DFT results

Calculations on Ga3InAs2Sb2 (Pmm2) with r2SCAN yield a wavenumber of the lowest-lying optical phonon at the Brillouin zone centre (negative if imaginary) of 44.58 cm⁻¹.

Calculations on FePd2Cu (P4/mmm) with optPBE-vdW yield a magnetic moment per atom of 0.9 Bohr magnetons per atom.

Calculations on KInS (P21/m) with HSE06 yield an In-site bond length averaged over the 3 nearest neighbours of 2.810 Å.

Calculations on In6As5Sb (P3m1) with PBEsol yield a formation energy of -0.1 eV/atom.